According to HSE06 hybrid DFT, Mn substituting for Nb in NbGe2 (P3212) (1 in 9) has a density of states within about 0.4 eV of the Fermi level of 0.282 states/eV per atom, a spin polarisation near the Fermi level of 5.01 % and a largest spin moment on one atom of 3.907 μB.

According to r2SCAN meta-GGA, La2Rh2Ga (Cmce, #64) has a density of states within about 0.4 eV of the Fermi level of 0.737 states/eV per atom.

According to r2SCAN+SOC, a lead-on-ruthenium substitution in WC-type ruthenium monoboride (1 in every 18 substituted) has a density of states within about 0.4 eV of the Fermi level of 0.312 states/eV per atom.

According to HSE06 hybrid DFT, a silicon-on-germanium substitution (next to 6 Fe and 3 Mn) in MnFeGe (P31m, #157) (1 in every 9 substituted) (remark: doubtful: this method may have relaxed the cell to another structure than the given one) has a density of states within about 0.4 eV of the Fermi level of 0.333 states/eV per atom, a spin polarisation near the Fermi level of -8.19 %, a net spin moment of the cell of 52.91 μB and a largest spin moment on one atom of 3.855 μB.

At the rev-vdW-DF2 level, Cr3Si-type Mo3Pt shows a density of states within about 0.4 eV of the Fermi level of 1.027 states/eV per atom.

At the DFT (PBEsol) level, La2Ru2Ir2AsP3 (C2, #5) shows a density of states within about 0.4 eV of the Fermi level of 0.505 states/eV per atom and an energy of mixing from LaRuIrAs2 and LaRuIrP2 in the I-4m2 structure of -2.089 meV/atom.

At the DFT (PBEsol) level, a neutral Cu vacancy (site 5 of 7) in Cu14ZnSn (Amm2) (48-atom cell) shows a density of states within about 0.4 eV of the Fermi level of 0.312 states/eV per atom.

At the DFT (PBEsol) level, Pd5Au2Cu (I4/mmm, #139) shows a density of states within about 0.4 eV of the Fermi level of 1.100 states/eV per atom.

According to HISS, neutral zinc on the silicon site (site 1 of 3) in La2Rh3ZnSi4 (P-4m2, #115) (40-atom supercell) has a density of states within about 0.4 eV of the Fermi level of 0.482 states/eV per atom.

According to DFT (PBEsol), CaLa2Cu4Si4 (Immm, #71) has a density of states within about 0.4 eV of the Fermi level of 0.451 states/eV per atom.

At the r2SCAN meta-GGA level, an antimony-on-iridium substitution (next to 3 Ir and 7 Si) in Ir4Si5 (P2_1/m, #11) (1 in every 16 substituted) shows a density of states within about 0.4 eV of the Fermi level of 0.186 states/eV per atom.

According to DFT (PBEsol), a neutral missing tin atom (11-fold site) in Ca2Au3Sn2 (C2/m, #12) (42-atom supercell) has a density of states within about 0.4 eV of the Fermi level of 0.362 states/eV per atom.

At the HSE06 hybrid DFT level, VPtPd6 (P4/mmm, #123) shows a density of states within about 0.4 eV of the Fermi level of 0.722 states/eV per atom, a spin polarisation near the Fermi level of 34.27 % and a largest spin moment on one atom of 2.085 μB.

According to r2SCAN meta-GGA, a silicon-on-germanium substitution in PdNiGe (P4/nmm, #129) (1 in every 8 substituted) has a density of states within about 0.4 eV of the Fermi level of 0.208 states/eV per atom.

According to HSE06 hybrid DFT, a neutral Si vacancy (site 1 of 7) in TaTi7Si7Ge (Pm) (32-atom cell) has a density of states within about 0.4 eV of the Fermi level of 0.454 states/eV per atom.

According to r2SCAN-L, a neutral phosphorus self-interstitial in Zr4GaPN2 (P-6m2, #187) (32-atom supercell) has a density of states within about 0.4 eV of the Fermi level of 0.328 states/eV per atom.

According to r2SCAN meta-GGA, Ba2Te2Se3S (Amm2) has a density of states within about 0.4 eV of the Fermi level of 0.197 states/eV per atom and an energy of mixing from BaTeSe2 and BaTeS2 in the P4mm structure of 6.031 meV/atom.

According to DFT (PBEsol), a manganese-on-ruthenium substitution in RuCo2NiAl4 (P4/mmm, #123) (1 in every 4 substituted) has a density of states within about 0.4 eV of the Fermi level of 0.490 states/eV per atom, a spin polarisation near the Fermi level of -12.40 %, a net spin moment of the cell of 2.278 μB and a largest spin moment on one atom of 2.267 μB.

According to HSE06 hybrid DFT, a nickel-on-gold substitution in Pd2Au2Bi (P4/mbm, #127) (1 in every 12 substituted) has a density of states within about 0.4 eV of the Fermi level of 0.350 states/eV per atom and a spin polarisation near the Fermi level of -1.11 %.

At the DFT (PBEsol) level, a neutral Mn vacancy in MnFe2Al (F-43m) (32-atom cell) (remark: doubtful) shows a density of states within about 0.4 eV of the Fermi level of 0.879 states/eV per atom, a spin polarisation near the Fermi level of 20.31 %, a net spin moment of the cell of 15.1 μB and a largest spin moment on one atom of 2.290 μB.

At the HSE06 hybrid DFT level, a zinc-on-germanium substitution in Co6BGe2 (P-62m, #189) (1 in every 6 substituted) (remark: doubtful: the cells may be in different spin or electronic states, so their differences needn't come from the stated change) shows a density of states within about 0.4 eV of the Fermi level of 0.238 states/eV per atom, a spin polarisation near the Fermi level of -24.73 %, a net spin moment of the cell of 27.57 μB and a largest spin moment on one atom of 1.763 μB.

According to DFT (PBEsol), neutral hydrogen in an interstitial position in InGa3AsSb3 (R3m, #160) (32-atom supercell) has a density of states within about 0.4 eV of the Fermi level of 0.136 states/eV per atom.

According to BEEF-vdW, SrCoRuGe2 (I-4m2, #119) has a density of states within about 0.4 eV of the Fermi level of 0.530 states/eV per atom.

At the HSE06 hybrid DFT level, Zr6NO (P-31c) shows a density of states within about 0.4 eV of the Fermi level of 0.436 states/eV per atom.